{"formula": "zinc-blende GaAs", "sg": "F-43m", "case": "Zn migration by the vacancy mechanism, path: the lowest for long-range travel, on Ga's site, paired with a vacancy of Ga, charge -4", "xc": "DFT-r2SCAN", "remark": "the pair may not be bound; a rival form or path lies close; this method missed its lab check", "migration barrier at a hydrostatic volume change of -1.5% [eV]": 2.021, "migration barrier at a hydrostatic volume change of +1.5% [eV]": 2.017, "migration barrier at -2% biaxial strain in the (001) plane in the most favourable orientation [eV]": 1.856, "migration barrier at +2% biaxial strain in the (001) plane in the most favourable orientation [eV]": 1.875, "migration barrier at -1% strain under uniaxial stress along [110] in the most favourable orientation [eV]": 1.962, "migration barrier at +1% strain under uniaxial stress along [110] in the most favourable orientation [eV]": 1.987}
{"formula": "theta-TaN", "sg": "P-6m2", "case": "Sn migration by the vacancy mechanism, path: the lowest for long-range travel, on Ta's site, paired with a vacancy of Ta", "xc": "DFT-PBEsol", "remark": "a rival form or path lies close; not checked against measurements", "migration barrier at a hydrostatic volume change of -1.5% [eV]": 4.213, "migration barrier at a hydrostatic volume change of +1.5% [eV]": 4.041, "migration barrier at -2% biaxial strain in the (001) plane [eV]": 4.359, "migration barrier at +2% biaxial strain in the (001) plane [eV]": 3.837, "migration barrier at -1% strain under uniaxial stress along [100] in the most favourable orientation [eV]": 4.049, "migration barrier at +1% strain under uniaxial stress along [100] in the most favourable orientation [eV]": 4.008}
{"formula": "wurtzite BeO", "case": "interstitial Mo (Moᵢ) diffusion, path: the lowest for long-range travel within one plane, charge +2", "xc": "DFT-r2SCAN", "remark": "the supercell may bias an open shell's anisotropy; not checked against measurements", "migration barrier at a hydrostatic volume change of -1.5% [eV]": 1.642, "migration barrier at a hydrostatic volume change of +1.5% [eV]": 1.675, "migration barrier at -2% biaxial strain in the (001) plane [eV]": 1.814, "migration barrier at +2% biaxial strain in the (001) plane [eV]": 1.530, "migration barrier at -1% strain under uniaxial stress along [100] in the most favourable orientation [eV]": 1.630, "migration barrier at +1% strain under uniaxial stress along [100] in the most favourable orientation [eV]": 1.601}
{"formula": "3C-SiC", "sg": "F-43m, cubic", "case": "vacancy-assisted diffusion of substitutional Te on Si sites, path: the lowest for long-range travel, charge +1", "xc": "DFT-r2SCAN", "remark": "a rival form or path lies close; not checked against measurements", "migration barrier at a hydrostatic volume change of -1.5% [eV]": 5.922, "migration barrier at a hydrostatic volume change of +1.5% [eV]": 5.387, "migration barrier at -1% strain under uniaxial stress along [110] in the most favourable orientation [eV]": 5.760, "migration barrier at +1% strain under uniaxial stress along [110] in the most favourable orientation [eV]": 5.571}